DFT results

[HSE06 ΔSCF on r²SCAN+rVV10 geometries] β-Si3N4 (0001) facet functionalized with NH2 at 6.0/nm² and NH at 6.0/nm², Hf atom (in C3H9HfO3; bonded to 3 O, and to 4 N of the surface) of the adsorbed product of the step N-H* + Hf(OMe)4 → N-Hf(OMe)3* + MeOH, coverage 0.67 per nm² (remark: its lab check passed, but had no case like this; its calibration, in a metal, may not carry over; the product may have lower forms; less sure for a transition metal in a compound): core-level Hf 4f7/2 binding energy (from the vacuum level of the adsorbate-free surface, calibrated to one measured line) = 19.52 eV
[PBEsol ΔSCF on r²SCAN+rVV10 geometries] fluorinated (-111) facet of m-HfO2 (θ_F = 18.3 nm⁻²), surface Hf atom (bonded to 3 O and 4 F, and to O of the adsorbate; 2.1 Å below the adsorbate-free surface's top heavy atom) beside intact adsorbed HCOOH, coverage 0.76 per nm² (remark: its lab check passed, but had no case like this; the surface is metastable, as it has a lower form; its calibration, in a metal, may not carry over; a bond of the surface opens; less sure for a transition metal in a compound): core-level Hf 4f7/2 binding energy (from the vacuum level of the adsorbate-free surface, calibrated to one measured line) = 24.32 eV
[PBEsol ΔSCF on r²SCAN+rVV10 geometries] Si(100)-(2×1), with one Cl on each dimer atom, Hf atom (bonded to 4 F, and to 2 Cl of the surface) of intact adsorbed HfF4, coverage 0.85 per nm² (remark: its lab check passed, but had no case like this; its calibration, in a metal, may not carry over; at best metastable, as a reacted form is lower; less sure, as electrons probably drifted into a level that the hole pulls down; less sure for a transition metal in a compound): core-level Hf 4f7/2 binding energy (from the vacuum level of the adsorbate-free surface, calibrated to one measured line) = 22.51 eV
[PBEsol ΔSCF on r²SCAN+rVV10 geometries] SiO2(101) (α-cristobalite, single SiOH: 4.9 nm⁻²), Hf atom (bonded to 4 Cl, and to 2 O of the surface) of intact adsorbed HfCl4, coverage 0.61 per nm² (remark: its lab check passed, but had no case like this; its calibration, in a metal, may not carry over; less sure for a transition metal in a compound): core-level Hf 4f7/2 binding energy (from the vacuum level of the adsorbate-free surface, calibrated to one measured line) = 23.01 eV